## SnRhRuY in F-43m
PBEsol results
density of states within about 0.2 eV of the Fermi energy: 0.139 states/eV per atom
Hill-averaged shear modulus G<sub>H</sub>: 79.26 GPa
E<sub>VRH</sub>: 204.5 GPa
single-crystal elastic constant C11: 271.0 GPa
single-crystal elastic constant C12: 108.2 GPa
single-crystal elastic constant C44: 77.86 GPa

## Zn<sub>3</sub>Au<sub>2</sub>Ni, thin (101)-oriented layer, ~9 Å thick, indexed on the ordered crystal's axes
r2SCAN results
density of states within about 0.2 eV of the Fermi energy: 0.292 states/eV per atom

## V3Cr2 in I4/mmm, (001) surface, 21.8 Å film
r2SCAN results
density of states within about 0.2 eV of the Fermi energy: 1.016 states/eV per atom

## AgNiCaGe in P4/nmm, (101) face, 11.0-Å-thick slab
MS1 results
density of states within about 0.2 eV of the Fermi energy: 0.425 states/eV per atom

## Cu<sub>3</sub>NiPt<sub>2</sub> in C2/m, (100) face, 15.6-Å-thick slab
HSE06 results
density of states within about 0.2 eV of the Fermi energy: 0.377 states/eV per atom

## Y<sub>2</sub>SiS in I4<sub>1</sub>/amd, (100) face, 11.2-Å-thick slab
r2SCAN results
density of states within about 0.2 eV of the Fermi energy: 0.179 states/eV per atom

## Mo<sub>3</sub>Nb in R-3m, (0001) face, 5.5-Å-thick slab
PBEsol results
density of states within about 0.2 eV of the Fermi energy: 1.129 states/eV per atom

## Zr<sub>2</sub>Sc<sub>3</sub>N<sub>4</sub> in R-3m, (10-11) face, 5.5-Å-thick slab
r2SCAN results
density of states within about 0.2 eV of the Fermi energy: 0.599 states/eV per atom

## NiMg<sub>5</sub> in P4/mmm, (110) face, 4.4-Å-thick slab
HSE06 results
density of states within about 0.2 eV of the Fermi energy: 0.460 states/eV per atom

## AgKF<sub>3</sub> in Pnma, (100) face, 9.2-Å-thick slab
PBEsol results
density of states within about 0.2 eV of the Fermi energy: 0.237 states/eV per atom

## CoGe<sub>2</sub> in I4/mcm
r2SCAN results
density of states within about 0.2 eV of the Fermi energy: 0.395 states/eV per atom

## InCuHf<sub>2</sub> in I4/mmm, (100) face, 11.0-Å-thick slab
PBEsol results
density of states within about 0.2 eV of the Fermi energy: 0.941 states/eV per atom

## Fe2Al in I41/amd, (001) surface, 5.6 Å film
r2SCAN results
density of states within about 0.2 eV of the Fermi energy: 0.542 states/eV per atom
spin polarization near the Fermi level: -12.83 %
maximum atom-resolved spin moment: 2.791 μ_B

## SnTiSe<sub>4</sub> in C2/m, free-standing 2D crystal, 1L
HSE12 results
density of states within about 0.2 eV of the Fermi energy: 0.147 states/eV per atom

## PtAl, (110) film, about 9 Å thick, with In for the outermost Al
PBEsol results
density of states within about 0.2 eV of the Fermi energy: 0.475 states/eV per atom

## Al<sub>2</sub>Ru<sub>3</sub>Ti in Cmmm, (010) face, 19.0-Å-thick slab
r2SCAN results
density of states within about 0.2 eV of the Fermi energy: 0.685 states/eV per atom

## Co<sub>3</sub>FeGe in Cmcm, (001) face, 7.9-Å-thick slab
HSE03 results
density of states within about 0.2 eV of the Fermi energy: 0.295 states/eV per atom
spin polarization near the Fermi level: 0.30 %
maximum atom-resolved spin moment: 3.358 μ_B

## Mo<sub>2</sub>Ta<sub>2</sub>C<sub>3</sub> in C2/m, (010) face, 4.6-Å-thick slab
r2SCAN+D3(BJ) results
remark: doubtful
density of states within about 0.2 eV of the Fermi energy: 0.465 states/eV per atom

## CaCu2As2 in P-3m1, (11-20) surface, 4.0 Å film
LDA results
density of states within about 0.2 eV of the Fermi energy: 0.603 states/eV per atom

## Nb5In2 in C2/m, (001) surface, 14.7 Å film
HSE06 results
density of states within about 0.2 eV of the Fermi energy: 0.697 states/eV per atom

## Ti<sub>2</sub>Sc<sub>2</sub>Ge<sub>2</sub>N in I4/mmm, (100) face, 10.0-Å-thick slab
r2SCAN results
density of states within about 0.2 eV of the Fermi energy: 0.826 states/eV per atom

## Zr6Zn5In in Immm, (001) surface, 13.1 Å film
HSE06 results
density of states within about 0.2 eV of the Fermi energy: 0.619 states/eV per atom

## Ga<sub>4</sub>Ag<sub>5</sub> in I4/mmm, (110) face, 14.0-Å-thick slab
MS1 results
remark: doubtful
density of states within about 0.2 eV of the Fermi energy: 0.295 states/eV per atom

## BiAuPd<sub>2</sub>, thin (110)-oriented layer, thickness ≈ 9 Å
MS-PBEl results
remark: doubtful
density of states within about 0.2 eV of the Fermi energy: 0.455 states/eV per atom